With r²SCAN, we obtain for Mo(N3)3 (space group #221) a lowest zone-center optical phonon frequency of -6 cm⁻¹ and a maximum zone-center phonon frequency without the nonanalytic correction of 2266 cm⁻¹.